Within PET-OMat-S+D3(BJ) (machine-learned potential), In2Al4AsP3Sb2 (space group C2) is found to have a softest optical mode frequency at q = 0 (negative if unstable) of 38.35 1/cm.
Within r²SCAN, CoSi (space group Pnma) (+1.2% biaxial strain in the (001) plane) is found to have a softest optical mode frequency at q = 0 (negative if unstable) of 154.7 1/cm.
AuBiTe$_{2}$ (space group R$\bar{3}$m) (fixed InBiTe$_{2}$ cell) was studied in rev-vdW-DF2, where its softest optical mode frequency at q = 0 (negative if unstable) equals -38.32 1/cm.
CrMo$_{3}$Ru$_{2}$ (space group R$\bar{3}$m) was studied in r²SCAN, where its softest optical mode frequency at q = 0 (negative if unstable) equals 80.89 1/cm.
Within GGA-PBEsol, Co$_{5}$Pd (space group P$\bar{3}$m1) (external pressure of 15 GPa) is found to have a softest optical mode frequency at q = 0 (negative if unstable) of 79.39 1/cm.
Within r²SCAN, Ba2N2Te (space group C2/m) is found to have a softest optical mode frequency at q = 0 (negative if unstable) of 70.45 1/cm.
Within optB86b-vdW, Li$_{2}$TiO$_{3}$ (space group Cmmm) is found to have a softest optical mode frequency at q = 0 (negative if unstable) of -126.2 1/cm.
Within HSE, Mg$_{6}$TiO$_{8}$ (space group Fm$\bar{3}$m) is found to have a softest optical mode frequency at q = 0 (negative if unstable) of 191.9 1/cm.
ZrPtS$_{3}$Te (space group P3m1) was studied in rVV10, where its softest optical mode frequency at q = 0 (negative if unstable) equals 23.93 1/cm.
Within HSE, Sc$_{3}$Pt$_{2}$ (space group P$\bar{3}$m1) is found to have a softest optical mode frequency at q = 0 (negative if unstable) of 97.05 1/cm.
Within GGA-PBEsol, ordered InP$_{0.8}$Sb$_{0.2}$ (space group I$\bar{4}$m2) (ε$_{biax}$ = -2% in the (001) plane) is found to have a softest optical mode frequency at q = 0 (negative if unstable) of 32.97 1/cm.
Zn$_{2}$SCl$_{2}$ (space group P$\bar{3}$m1) was studied in SevenNet-0+D3(BJ) (machine-learned potential), where its softest optical mode frequency at q = 0 (negative if unstable) equals 62.55 1/cm.
LuRhF$_{6}$ (space group R$\bar{3}$) was studied in PET-OMat-S (machine-learned potential), where its softest optical mode frequency at q = 0 (negative if unstable) equals 88.06 1/cm.
Cs2MgPbTe4 (space group I-42m) was studied in LDA+SOC, where its softest optical mode frequency at q = 0 (negative if unstable) equals 31.20 1/cm.
Within GGA-PBEsol, SrSiN2 (space group I-42d) is found to have a softest optical mode frequency at q = 0 (negative if unstable) of 139.8 1/cm, an average high-frequency dielectric constant of 5.195, an orientationally averaged refractive index in the long-wavelength limit of 2.279 and a double refraction (n$_{e}$ − n$_{o}$) of -0.080.
3C-SiC (ε$_{biax}$ = +1% in the (111) plane) was studied in r²SCAN, where its softest optical mode frequency at q = 0 (negative if unstable) equals 777.0 1/cm.